{"compound": "Sn2SiS4", "space_group": "C2/c", "method": "r2SCAN+rVV10", "density-of-states mass of the electrons [mₑ]": 0.99, "electron mass in the lightest direction [mₑ]": 0.37, "electron mass in the heaviest direction [mₑ]": 1.24, "electrons' distance to the next band at their edge [eV]": 0.97, "density-of-states mass of the holes [mₑ]": 1.80, "hole mass in the lightest direction [mₑ]": 1.01}
{"compound": "ellisite (Tl3AsS3)", "space_group": "R3m", "method": "r2SCAN", "density-of-states mass of the electrons [mₑ]": 0.48, "electron mass in the lightest direction [mₑ]": 0.44, "electron mass in the heaviest direction [mₑ]": 0.57, "electrons' distance to the next band at their edge [eV]": 0.93, "density-of-states mass of the holes [mₑ]": 1.14, "hole mass in the lightest direction [mₑ]": 0.75}